La<sub>3</sub>Bi<sub>2</sub>Te (C2/c, No. 15), no spin by r2SCAN+rVV10 -> formation energy -1.51 eV/atom
InTeBr (P21/c) by DFT-HSE06 -> calculated band gap 2.52 eV
Sr<sub>4</sub>Zn (I4/mmm, No. 139) by DFT-r2SCAN -> resistivity at 300 K of a square wire 8 nm wide in r2SCAN, with any correction for spin-orbit coupling 34.1 μΩ cm, Drude lifetime of the electrons at 300 K in r2SCAN, with any correction for spin-orbit coupling 18.6 fs, phonon-limited resistivity at 77 K by Ziman's formula in r2SCAN, with any correction for spin-orbit coupling 6.05 μΩ cm, plasma energy in r2SCAN, with any correction for spin-orbit coupling 3.09 eV, rise of the phonon-limited resistivity with temperature at 300 K in r2SCAN, with any correction for spin-orbit coupling 0.341 % per K, ratio of the highest to the lowest resistivity by direction 1.49
TiTaCu (P4/nmm) by DFT-r2SCAN -> density 10.46 g/cm³, energy above competing phases 37 meV/atom, cohesive energy 5.57 eV/atom, states at Fermi level 0.89 per eV per atom
Mn2Ge (P63/mmc), (10-12) surface by DFT-r2SCAN -> surface energy 1.17 J/m2
Mn<sub>2</sub>VO<sub>5</sub> (C2/c, No. 15) by Meep, on r2SCAN+U with the gap of HSE06 -> wire-grid extinction ratio at 248 nm 24.3 dB, wire-grid transmittance at 248 nm 49 %
RaVS<sub>3</sub> (Cmc2<sub>1</sub>, No. 36) by DFT (LDA) -> reflectance at 58.4 nm by TDDFT 21.5 %, reflectance at 30.4 nm by TDDFT 0.17 %, depth of absorption at 58.4 nm by TDDFT 9.7 nm, depth of absorption at 30.4 nm by TDDFT 82.1 nm
Sr<sub>2</sub>GeSe<sub>2</sub>S<sub>2</sub> (Ama2, No. 40) by DFT-r2SCAN -> density 4.09 g/cm³, energy above competing phases -18 meV/atom, cohesive energy 4.22 eV/atom